First-principles data

At the AM05 level, Ga substituting for Al in AgZn2AlSe4 (space group I-42m, #121) (substituted fraction x = 1/5) (remark: doubtful: it includes the strain energy of another functional's geometry) shows a substitution energy of 0.54 eV.
At the DFT (PBEsol) level, Ga substituting for B in NaBC (space group P-6m2, #187) (substituted fraction x = 1/12) shows a substitution energy of 2.56 eV.
At the DFT (PBEsol) level, P substituting for As in Hf2Ni9As (space group P4/mmm, #123) (substituted fraction x = 1/4) shows a substitution energy of -0.42 eV.
At the DFT-LDA level, Y substituting for Au in Nb3Au2 (space group I4/mmm) (1 in 10) (remark: doubtful: it includes the strain energy of another functional's geometry) shows a substitution energy of 0.62 eV.
At the r2SCAN+rVV10 level, Pb substituting for Ga (site 1 of 5) in ordered In0.375Ga0.625P0.25As0.75 (space group P1, #1) (substituted fraction x = 1/10) (remark: doubtful) shows a substitution energy of 1.56 eV.
At the r2SCAN+rVV10 level, Nb substituting for Sn in MgCu2SnTe4 (space group I-42m, #121) (substituted fraction x = 1/4) shows a substitution energy of 0.68 eV.
According to rVV10, Si substituting for S in 2H-NbS2 (substituted fraction x = 1/16) has a substitution energy of 2.25 eV.
At the DFT-LDA level, Rh substituting for P (site 1 of 5) in BeP2 (space group C2/c, #15) (substituted fraction x = 1/16) (remark: doubtful: it includes the strain energy of another functional's geometry) shows a substitution energy of 1.41 eV.